Task: estimate the DFT-r2SCAN result for WRuNi2 (100) (I4/mmm) (thickness t = 7.3 Å).
Answer: mean distance to the nearest neighbour 2.478 Å, distance between the film's outermost nuclei 5.482 Å and shortest distance between two atoms 2.456 Å

Task: estimate the DFT-PBEsol result for Y3ZnGa2 (P-3m1).
Answer: calculated band gap 0.00 eV

Task: estimate the DFT-PBEsol result for zinc-blende cadmium(II) selenide (110) (F-43m) (thickness t = 6.5 Å).
Answer: surface energy 0.37 J/m²

Q: What does vdW-DF-cx give for Fe3Co2Pt7Ni2 (P4/mmm) (remark: doubtful: it includes the strain energy of another functional's geometry)?
A: The formation energy is -0.13 eV per atom.

Task: estimate the DFT-r2SCAN result for a neutral calcium vacancy defect (site 2 of 2) in Ca2RuAgO6 (R3) (calculated in a cell of 40 atoms).
Answer: net spin moment of the cell 2 μB

Task: estimate the rVV10 result for an atomically thin sheet of TaNbAgS4 (P3m1) (number of layers: 2).
Answer: calculated band gap 0.00 eV

Task: estimate the DFT (LDA) result for an atomically thin sheet of InGa5Te3Se3 (Cm) (number of layers: 1).
Answer: cleavage energy 0.22 J/m²

Task: estimate the r2SCAN+rVV10 result for an atomically thin sheet of MnPdTe2 (R3m) (number of layers: 1).
Answer: formation energy -0.28 eV per atom

Task: estimate the DFT-HSE06 result for the (11-20) surface of KTaO3 (R-3) (8.1 Å film).
Answer: mean distance to the nearest neighbour 2.057 Å, distance between the film's outermost nuclei 7.977 Å and shortest distance between two atoms 1.782 Å

Q: What does DFT-PBEsol give for Cd2Hg3Se2TeS2 (Pm)?
A: The mean distance from Te to its 4 nearest neighbours is 2.780 Å and the mean distance from S to its 4 nearest neighbours is 2.570 Å.

Q: What does DFT-PBEsol give for a neutral ruthenium vacancy defect in RuPtNi2Al2 (P4mm) (calculated in a cell of 24 atoms)?
A: The density of states within about 0.4 eV of the Fermi level is 0.787 states/eV per atom.

Task: estimate the WC result for Co3Al4 (0001) (R-3m) (thickness t = 6.4 Å).
Answer: work function 4.38 eV